Computed values

Formula & Symmetry & Case & Theory & Mean LTC at 300 K and 20 nm grain size from BTE calculations with a machine-learned force field after changing the mass of one element [W/(m K)] \\
\hline
orthorhombic MgTiSb2O8 & Cmm2 & temperature: 300, grain: 20, mass of: Ti, mass: 121.8 & Boltzmann equation in PET-MAD, on a structure that the potential relaxed and DFT didn't, with Ti's mass set to 121.8 & 5.43 \\